Computed values

MgFeCrO₄ (space group Imma), (001) facet, a half-occupied layer of Mg termination above 2 O, from the bulk band edges
functional: r2SCAN+U
ionisation energy: 5.0 eV

Ba₂GaSbS₅ (space group Pnma), (010) facet, Ba termination above S, from the bulk band edges
functional: HSE06
ionisation energy: 4.1 eV

wurtzite GaN (space group P63mc), Cd on Ga's site next to a vacancy of N
functional: HSE06
association energy (> 0 is attractive) for (Cd_Ga-V_N)⁺² formed from Cd_Ga⁰ + V_N⁺²: 2.16 eV
association energy (> 0 is attractive) for (Cd_Ga-V_N)⁰ formed from Cd_Ga⁻¹ + V_N⁺¹: 1.77 eV

BaTiO₃ (space group C222₁), N dopant on an O site (N_O), direct coordinates 0.25 0.08 0.08, Wyckoff symbol 8c
functional: r2SCAN with HSE06 band edges
remark: further charges may be stable
trap level Et − Ev (+3/+2): 1.12 eV
trap depth Ec − Et (+3/+2): 2.48 eV
trap level Et − Ev (+2/−1): 1.45 eV
trap depth Ec − Et (+2/−1): 2.15 eV

CTGS (Ca₃Ga₃TaSi₂O₁₄), neutral Si monovacancy (V_Si), Si-rich
functional: r²SCAN
ΔM_tot: 0.0 Bohr magnetons

Tm₃Fe₄Ge₄ (space group Immm), (101) facet, a half-occupied layer of Tm termination above Tm and Ge
functional: r²SCAN
tensile surface stress τ averaged over in-plane directions: 1.6 N/m

rhombohedral Al4C3 (space group R-3m), Al vacancy, site 6c at 0 0 0.29
functional: r2SCAN with HSE06 band edges
zero-phonon line for hole capture in charge state -3: 1.67 eV
relaxation energy E_rel (hole capture, initial charge -3): 0.42 eV
⟨ħω⟩ (h⁺ capture, initial q = -3): 67 meV
S (Huang–Rhys, lower bound) for h⁺ capture at q = -3: 6.3
classical barrier height Eb for nonradiative h⁺ capture at q = -3: 0.93 eV
emission peak energy for radiative hole capture in charge state -3: 1.25 eV

AgAuCl₄ (space group C2/c), S dopant on a Cl site (S_Cl), frac. coords [0.12, 0.02, 0.41], Wyckoff symbol 8f
functional: HSE06
trap level Et − Ev (+1/0): 0.32 eV
donor ionization energy (+1/0): 1.45 eV

In₃PO₄ (space group P6₃), Cd dopant on an In site (Cd_In)
functional: r2SCAN with HSE06 band edges
remark: further charges may be stable
number of unpaired electrons (q = 0): 1
number of unpaired electrons (q = -1): 0.00

CaB₂C₂ (space group I4/mcm), vanadium dopant on a Ca site
functional: r2SCAN with HSE06 band edges
trap level Et − Ev (+1/0): 0.46 eV
donor ionization energy (+1/0): 0.54 eV

Cu₀.₀₆₇Pb₀.₉₃₃S (space group Fm-3m), randomly mixed alloy
functional: r2SCAN+rVV10
remark: The cell didn't keep the structure that is given, since its atoms moved up to 1.3 Å from their sites, so its values are those of a distorted form
avg. interatomic distance for bonded Pb–S pairs: 2.96 Å
avg. interatomic distance for bonded Cu–S pairs: 3.10 Å

MgAl₂SiN₄ (space group I-42m), N monovacancy (V_N)
functional: r2SCAN with HSE06 band edges
number of unpaired electrons (q = +3): 0.00
number of unpaired electrons (q = +2): 1
number of unpaired electrons (q = +1): 0.00
number of unpaired electrons (q = 0): 1